Computed values

r2SCAN meta-GGA run on Ag6Al5 (space group Cm) finished: Drude plasma frequency = 5.59 eV, rms band velocity at the Fermi level = 7.94 ×10⁵ m/s, λ × ρ_0 = 13.6 ×10⁻¹⁶ Ω m², lowest plasma frequency ω_p = 4.76 eV, maximum plasma frequency = 6.25 eV, best-axis ρλ = 11.9 ×10⁻¹⁶ Ω m²
r2SCAN meta-GGA run on Ti2Co5SiB2 (space group P4/mbm) finished: Drude plasma frequency = 2.41 eV, rms band velocity at the Fermi level = 2.40 ×10⁵ m/s, λ × ρ_0 = 22.0 ×10⁻¹⁶ Ω m², lowest plasma frequency ω_p = 1.58 eV, maximum plasma frequency = 3.52 eV, best-axis ρλ = 11.2 ×10⁻¹⁶ Ω m²
r2SCAN meta-GGA run on intermetallic Hf₂Nb₂Au (space group I4/mmm, tetragonal) finished: Drude plasma frequency = 4.63 eV, rms band velocity at the Fermi level = 4.54 ×10⁵ m/s, λ × ρ_0 = 10.7 ×10⁻¹⁶ Ω m², lowest plasma frequency ω_p = 3.73 eV, maximum plasma frequency = 5.02 eV, best-axis ρλ = 8.99 ×10⁻¹⁶ Ω m²
r2SCAN meta-GGA run on barium silicide (Ba₄Si₂₃) (space group Pm3̄n, cubic) finished: Drude plasma frequency = 1.71 eV, rms band velocity at the Fermi level = 2.02 ×10⁵ m/s, λ × ρ_0 = 37.6 ×10⁻¹⁶ Ω m²
r2SCAN meta-GGA run on yttrium cobalt phosphide (YCo₆P₄) (space group P6̄m2, hexagonal) finished: Drude plasma frequency = 1.32 eV, rms band velocity at the Fermi level = 1.49 ×10⁵ m/s, λ × ρ_0 = 50.4 ×10⁻¹⁶ Ω m², lowest plasma frequency ω_p = 1.05 eV, maximum plasma frequency = 1.73 eV, best-axis ρλ = 32.0 ×10⁻¹⁶ Ω m²
r2SCAN meta-GGA run on Fe2Pt (space group Fd-3m) finished: Drude plasma frequency = 5.50 eV, rms band velocity at the Fermi level = 5.68 ×10⁵ m/s, λ × ρ_0 = 10.6 ×10⁻¹⁶ Ω m², spin polarisation of the current = 45 %
r2SCAN meta-GGA run on ZrTi3Sb4 (space group R3) finished: Drude plasma frequency = 3.41 eV, rms band velocity at the Fermi level = 4.21 ×10⁵ m/s, λ × ρ_0 = 18.5 ×10⁻¹⁶ Ω m², lowest plasma frequency ω_p = 3.38 eV, maximum plasma frequency = 3.42 eV, best-axis ρλ = 18.5 ×10⁻¹⁶ Ω m²
r2SCAN meta-GGA run on molybdenum rhodium boride (Mo₃RhB₃) (space group Cmcm, orthorhombic) finished: Drude plasma frequency = 3.52 eV, rms band velocity at the Fermi level = 3.36 ×10⁵ m/s, λ × ρ_0 = 14.5 ×10⁻¹⁶ Ω m², lowest plasma frequency ω_p = 2.99 eV, maximum plasma frequency = 4.26 eV, best-axis ρλ = 10.4 ×10⁻¹⁶ Ω m²
r²SCAN+rVV10 run on intermetallic BaSrMgRh (space group R3m, rhombohedral) finished: Drude plasma frequency = 2.70 eV, rms band velocity at the Fermi level = 3.95 ×10⁵ m/s, λ × ρ_0 = 29.0 ×10⁻¹⁶ Ω m², lowest plasma frequency ω_p = 2.69 eV, maximum plasma frequency = 2.73 eV, best-axis ρλ = 27.7 ×10⁻¹⁶ Ω m²
r2SCAN meta-GGA run on intermetallic Ca₁₃In₁₄ (space group C2/m, monoclinic) finished: Drude plasma frequency = 1.32 eV, rms band velocity at the Fermi level = 2.02 ×10⁵ m/s, λ × ρ_0 = 62.9 ×10⁻¹⁶ Ω m², lowest plasma frequency ω_p = 1.15 eV, maximum plasma frequency = 1.45 eV, best-axis ρλ = 52.2 ×10⁻¹⁶ Ω m²
r2SCAN meta-GGA run on Hf2RhIr (space group Cmcm) finished: Drude plasma frequency = 3.88 eV, rms band velocity at the Fermi level = 5.59 ×10⁵ m/s, λ × ρ_0 = 19.1 ×10⁻¹⁶ Ω m², lowest plasma frequency ω_p = 2.11 eV, maximum plasma frequency = 5.27 eV, best-axis ρλ = 10.6 ×10⁻¹⁶ Ω m²
r²SCAN+rVV10 run on ordered Cs₀.₅Rb₂Na₀.₅Bi (space group P6̄m2, hexagonal) finished: Drude plasma frequency = 0.54 eV, rms band velocity at the Fermi level = 2.58 ×10⁵ m/s, λ × ρ_0 = 715 ×10⁻¹⁶ Ω m²
r2SCAN meta-GGA run on zirconium cobalt germanide (ZrCo₄Ge₆) (space group I4̄2m, tetragonal) finished: Drude plasma frequency = 2.82 eV, rms band velocity at the Fermi level = 3.19 ×10⁵ m/s, λ × ρ_0 = 21.1 ×10⁻¹⁶ Ω m², lowest plasma frequency ω_p = 2.29 eV, maximum plasma frequency = 3.05 eV, best-axis ρλ = 18.5 ×10⁻¹⁶ Ω m²
r2SCAN meta-GGA run on intermetallic NbWMo₆ (space group P4/mmm, tetragonal) finished: Drude plasma frequency = 6.31 eV, rms band velocity at the Fermi level = 7.83 ×10⁵ m/s, λ × ρ_0 = 10.6 ×10⁻¹⁶ Ω m², lowest plasma frequency ω_p = 6.30 eV, maximum plasma frequency = 6.32 eV, best-axis ρλ = 10.4 ×10⁻¹⁶ Ω m²
r2SCAN meta-GGA run on scandium gallium silicide (Sc₂GaSi) (space group P2₁/m, monoclinic) finished: Drude plasma frequency = 3.54 eV, rms band velocity at the Fermi level = 3.81 ×10⁵ m/s, λ × ρ_0 = 15.7 ×10⁻¹⁶ Ω m², lowest plasma frequency ω_p = 2.05 eV, maximum plasma frequency = 5.02 eV, best-axis ρλ = 7.85 ×10⁻¹⁶ Ω m²
r2SCAN meta-GGA run on platinum copper boride (Pt₂CuB) (space group Cmcm, orthorhombic) finished: Drude plasma frequency = 4.97 eV, rms band velocity at the Fermi level = 6.85 ×10⁵ m/s, λ × ρ_0 = 14.5 ×10⁻¹⁶ Ω m², lowest plasma frequency ω_p = 4.27 eV, maximum plasma frequency = 5.51 eV, best-axis ρλ = 12.2 ×10⁻¹⁶ Ω m²